DFT (PBE) run on ferroelectric LiNbO3 [R3c], -0.5% uniaxial strain along [1-100] finished: mean transverse strain = 0.115 %
rev-vdW-DF2 run on WSiC2 [P3m1], P3m1 ordering, 38% unlike pairs (remark: doubtful: it includes the strain energy of another functional's geometry) finished: energy relative to the P63mc order = -68.97 meV/atom
DFT (PBEsol) run on SiSn [Imm2], +1% uniaxial strain along [100] finished: longest distance from Si to its first shell of neighbours = 2.602 Å, mean transverse strain = -0.228 %
r2SCAN+rVV10 run on Hf2ZrSSe5 [P3m1] finished: computed band gap = 0.64 eV
MACE-MPA-0 (machine-learned potential) run on Al3P2Sb [P3m1] finished: bulk modulus = 78 GPa
PET-MAD-S 1.6 (machine-learned potential) run on lead tin telluride (PbSnTe2) [P4/mmm] finished: volume = 33.9 Å³ per atom
PET-MAD-S 1.6+D3(BJ) (machine-learned potential) run on TaSbO5 [Pm] finished: volume = 13.6 Å³ per atom
r2SCAN meta-GGA run on MnAg2C2O6 [P2_1/c] finished: largest spin moment on one atom = 4.570 μB
DFT (PBEsol) run on CsCl-type AlPd finished: density of states within about 0.2 eV of the Fermi level = 0.321 states/eV per atom, mean Fermi velocity = 10.30 10⁵ m/s, shear modulus (Hill average) = 54.32 GPa, Young's modulus (Hill average) = 147.2 GPa, elastic constant C11 = 202.3 GPa, elastic constant C12 = 151.9 GPa
DFT (PBE) run on rubidium nickel telluride (Rb2NiTe2) [Immm], +1.5% shear, axes [100] and [010] (remark: without LO-TO splitting) finished: highest zone-center phonon = 229 cm⁻¹
SCAN run on strontium titanium iron oxide (Sr2TiFeO6) [Fm-3m], +1.5% axial strain in the [110] direction (remark: doubtful: the run may have ended in a false, metastable or unconverged electronic or spin state) finished: magnetic moment = 0.20 μB per atom
MACE-MPA-0 (machine-learned potential) run on Zr2GeSiO8 [P3m1] finished: formation energy = -2.68 eV per atom